DFT results

When Co-site Re (Re_Co) in cubic cobalt disilicide [Fm-3m] is calculated with LAK + defect scattering theory (remark: not checked against measurements), the specific residual resistivity (dilute limit) is 20.4 μΩ cm per at.%. When the reaction Si-O + H2 → Si-H + H-O of one molecule with one Si-O bond in BPSG with an atomic ratio B:P:Si = 3:2:14 (modeled as Si28B6P4O75) (at one 1.62 Å bond picked as typical, with the attacked Si bonded to 4 O, and the leaving O to 2 Si at an angle of 136° to the bond) is calculated with PBE0-D3(BJ) on r2SCAN+rVV10 geometries (remark: the same calculation in r2SCAN+rVV10 missed its lab check on reaction energies; the glass is a bond-switching model), the ΔE_rxn (vs. free molecule + empty glass, negative = favourable) is 1.19 eV. When gaseous GaMe(OH2) (name: aqua(methyl)gallium) is calculated with CCSD(T)//ωB97X-D3(BJ) (remark: not checked against measurements; more diffuse functions might bind the anion more; the ion is at best metastable; a dipole-bound anion wouldn't show in this basis), the AEA (anion consists of loosely bound fragments) is 0.05 eV. We ran r2SCAN+rVV10 on one Mo atom on a substrate-free GaS single layer with an isolated S vacancy in the uppermost S plane (where it lands from above, in a periodic sheet of 63 atoms) and found that its HOMO energy relative to the vacuum level on the atom's side is -5.58 eV and its LUMO energy referenced to vacuum at the atom-bearing face is -4.73 eV. When a T-phase (P42/nmc) HfO2 (001) film with 2 layers of metal ions and vacuum on both sides (indexed on a 3.6 × 3.6 × 5.2 Å cell, in-plane lattice relaxed, with areas as cut, bare, held to its symmetry) is calculated with r2SCAN on r2SCAN+rVV10 geometries (remark: not checked against measurements), the energy of the parent bulk crystal relative to the bulk monoclinic (P21/c) phase is 147.5 meV per cation. When Ga-site Si (Si_Ga) in beta-gallium oxide [C2/m] (tetrahedral Ga site, charge +1, no free-carrier scattering, 1e20 defects/cm³, 300 K, relaxation-time approximation) is calculated with PBEsol (partly with r2SCAN force constants) + T-matrix and Boltzmann transport (remark: the same calculation in r2SCAN missed its lab check on dopants that give free carriers; the defect's scattering is probably a little low), the vibrational frequency below which modes carry 50% of the phonon heat flux is 2.1 THz and the phonon MFP Λ at κ_cum/κL = 50% is 79 nm. When Zr-site As (As_Zr) in monoclinic zirconia (charge -1, no free-carrier scattering, 1e20 defects/cm³, axes a < b < c) is calculated with r2SCAN + T-matrix and Boltzmann transport (remark: this method missed its lab check on dopants that give free carriers; the defect's scattering is probably a little low; the host's anharmonic force constants fit less well than usual), the lattice thermal conductivity κ_lat in the [100] direction at 300 K is 9.54 W m⁻¹ K⁻¹, the lattice thermal conductivity along the b axis at 300 K is 11.2 W m⁻¹ K⁻¹ and the phonon thermal conductivity normal to the (001) plane at 300 K is 8.52 W m⁻¹ K⁻¹. We ran ωB97M-V//ωB97X-D3(BJ) on the gas-phase ion-pair formation e⁻ + AlCl3(C2H4) → AlCl3⁻ + C2H4⁺ + e⁻ (remark: not checked against measurements) and found that its Eth (thermochemical, 0 K) is 9.57 eV. When interstitial H in amorphous In-Ga oxide (In:Ga = 2:1) (180-atom sample no. 3, Fermi level at the conduction band minimum, against ½H2) is calculated with HISS (remark: a learned potential made the glass; not checked against measurements), the defect formation energy at the lowest-energy site, q = +1 is -1.15 eV and the formation energy of the charge -1 defect at its most stable site, with only hydrides counted in the -1 state is 0.63 eV. We ran PBEsol on HSE06 geometries on Sb on Ga's site in wurtzite GaN [P63mc] (charge +1, spin 1/2, about C3v symmetry, nucleus: Sb with 4 N at 2.07 to 2.12 Å, part of the defect, 2.12 Å from the atom with the most spin) (remark: the isotropic part lacks core polarization; in a test radical the isotropic part was over 25% off the all-electron value) and found that its isotropic HFCC a_iso of antimony-121 is 8319 MHz and its anisotropic ¹²¹Sb hyperfine constant b (A∥ = a + 2b) is -1.20 MHz. When the reaction Ru(EtCp)(dmpd)* → Ru(EtCp)* + dmpd* on Ru(0001) precovered with 0.6 dmpd per nm² (1.59 nm² cell, dmpd: 2,4-dimethylpentadienyl) is calculated with harmonic transition-state theory on rev-vdW-DF2 (remark: this method missed its lab check on clean surfaces' barriers; the path may rise further; any barrier to entering the layer is left out; only an estimate, as no saddle converged; may be too fast, as any rise to the separated fragments isn't counted; further bonds break past the saddle), the log10 of the probability of reaction per impinging gas molecule at 300 °C, provided the layer does not block it is -1.9. We ran transition-state theory on HSE06-D3(BJ)//r2SCAN+rVV10 with a ωB97M-V cluster correction on the reaction H* + H* → H2(g) (recombinative desorption) at the two atoms of the upper terrace's last dimer (Si-H and Si-H) on Si(001)-(2×1)-H surface with SB steps (rebonded) (4.73 nm² cell) (remark: r2SCAN+rVV10 missed its lab check on barriers; a bare dimer is flat rather than buckled in some state) and found that its log10 of k in 1/s for the activated step at a temperature of 400 °C is -7.0, its log10 of k in 1/s for the activated step at a temperature of 600 °C is -2.3, its log10 of k in 1/s for the activated step at a temperature of 800 °C is 0.7 and its log10 of k in 1/s for the activated step at a temperature of 1000 °C is 2.7. When the intrinsic stacking fault on (111) in BAs [F-43m] (with 2×10²⁰ free holes per cm³) is calculated with r²SCAN, the dilatation normal to the fault plane is 0.052 Å. When the reaction SiH2N(C(CH3)(NCH3))(CH3)* → Me-amd* + SiH2* on Co/Si-terminated CoSi(100) (Me-amd: N,N'-dimethylacetamidinate) is calculated with rev-vdW-DF2 (remark: this method missed its lab check), the activation energy from the adsorbed reactant is 0.14 eV. We ran r²SCAN on a Ga atom (with a share of the trapped electrons; neighbours O at 1.88, 1.91 and 2.15 Å; nearest metal Zn at 2.43 Å; 2.56 Å from the defect) at interstitial H (charge -1; as a hydroxyl; nearest metals In at 2.5 Å, Ga at 2.6 Å, Ga at 2.7 Å, In at 2.8 Å and Ga at 2.9 Å) in am-InGaZnO4 (remark: a learned potential made the glass; metals trap two of the electrons, and in HSE06 such forms are almost never as stable as charge +1) and found that its ns(defect) − ns(no defect) within the same atom's sphere is 0.15. We ran harmonic transition-state theory on RPBE//rev-vdW-DF2 on BHCl2* → BHCl* + Cl* on Cu(111) and found that its log10(k_rev/s⁻¹) at 300 °C, per site at unit coverages is 9.2 and its base-10 logarithm of the reactive sticking coefficient at 300 °C is -8.5. When the reaction [C2HN3]H* + RuO4 → [C2HN3]ORuO2(OH)* at a full inhibitor layer of 1,2,4-triazole (bound by triazole + OH* → C2H2N3* + H2O; 3.4 per nm²), less one molecule per cell, on amorphous SiO2 with 4.1 OH per 100 Å² of surface (1.45 nm² cell) is calculated with HSE06-D3(BJ)//r2SCAN+rVV10 (remark: not checked against measurements; from a constrained structure, not a true saddle; one patch of a glass that a learned potential made; the slab has a lower form), the transition-state level, with the zero of energy at the separated reactants is 0.34 eV and the activation barrier from the adsorbed state is 0.89 eV. We ran ωB97X-D3(BJ) on gaseous InCl2(Me-amd)⁻ (doublet, anion of: dichloro(N,N'-dimethylacetamidinato)indium) and found that its shortest central atom–ligand distance d(In–Cl) is 2.455 Å, its maximum centre-to-ligand In–Cl distance is 2.514 Å, its shortest central atom–ligand distance d(In–N) is 2.198 Å, its maximum centre-to-ligand In–N distance is 2.502 Å, its Cl-In-Cl bond angle is 105 ° and its smallest Cl–In–N bond angle is 93 °. We ran r2SCAN+rVV10 on Ni2 adsorbed on single-layer 1T-SnS2 (lowest form found, including any reaction with the surface) (remark: this method missed its lab check; an atom lies within the surface; it reacts with the surface, and a lower structure may well be missing) and found that its binding energy per atom relative to isolated adatoms (positive = bound) is -0.18 eV, its formation energy per atom relative to the bulk metal is 0.66 eV and its average binding energy per atom of the supported cluster, free-atom reference (positive = bound) is 4.19 eV. When a free-standing (001) slab of antipolar orthorhombic (Pbca) Hf0.5Zr0.5O2 with 2 cation layers (indexed on a 10.0 × 5.2 × 5.1 Å cell, Hf and Zr in alternate planes, bare) is calculated with r2SCAN+rVV10 (remark: not checked against measurements; the film left that phase as it relaxed, and what it became depends on the search), the ⟨M–O⟩ bond length of 2-coordinated O at the higher-vacuum-level termination is 1.96 Å, the mean Bader charge on O atoms coordinated to 2 cations on the higher-vacuum-level face is -1.22 e, the ⟨M–O⟩ bond length of 3-coordinated O at the higher-vacuum-level termination is 2.12 Å, the mean Bader charge on O atoms coordinated to 3 cations on the higher-vacuum-level face is -1.34 e, the ⟨M–O⟩ bond length of 4-coordinated O at the higher-vacuum-level termination is 2.25 Å and the mean Bader charge on O atoms coordinated to 4 cations on the higher-vacuum-level face is -1.37 e. When substitutional Ag (Ag_Nb) in cubic niobium [Im-3m] is calculated with r²SCAN, the defect relaxation volume (216-site supercell) is -1.2 Å³, the minimum interatomic distance between the defect atom and Nb is 2.91 Å and the Bader charge of the Ag defect atom is -1.10 e. When dissociative ionization of gaseous TaCl4(OH) to TaCl4⁺ + OH + 2e⁻ by electron impact is calculated with r2SCAN-D4//ωB97X-D3(BJ) (remark: not checked against measurements), the Eth (thermochemical, 0 K) is 11.43 eV. We ran r²SCAN on a Ga atom (bonded to 4 O; 3.85 Å from the defect) at an O vacancy (charge 0; the missing O was bonded to 3 Ga; nearest metals Ga at 1.5 Å, Ga at 1.7 Å, Ga at 2.7 Å, Zn at 3.1 Å and Zn at 3.2 Å) in gallium zinc oxide (amorphous, 1 Ga per 1 Zn) (remark: not checked against measurements; a learned potential made the glass; with the core hole its sign may differ) and found that its ΔEB(Ga 1s, initial state) with respect to the pristine-film Ga average is -0.57 eV and its initial-state ΔBE(Ga 1s) vs. the same atom without the defect is -0.26 eV. When the removal of one surface atom as H2O(g) on hydroxylated rutile SnO2(110), with 4.7 terminal OH and 4.7 bridging OH per nm², after adsorbing 1.6 HF per nm² (1.29 nm² cell) is calculated with RPBE//r2SCAN+rVV10 (remark: not checked against measurements; an upper bound; sensitive to the slab's thickness), the removal energy at the easiest site found, with any ligands taken from the surface is 0.41 eV.